Simulation summary

Q: What does hybrid DFT (HSE06) give for Mg at the Si position (Mg<sub>Si</sub>) in beta-silicon carbide?
A: The trap level E<sub>t</sub> − E<sub>v</sub> (0/+1) is 0.40 eV, the trap depth E<sub>c</sub> − E<sub>t</sub> (0/+1) is 1.82 eV, the trap level E<sub>t</sub> − E<sub>v</sub> (−1/0) is 0.90 eV, the trap depth E<sub>c</sub> − E<sub>t</sub> (−1/0) is 1.33 eV, the trap level E<sub>t</sub> − E<sub>v</sub> (−2/−1) is 1.24 eV and the trap depth E<sub>c</sub> − E<sub>t</sub> (−2/−1) is 0.99 eV.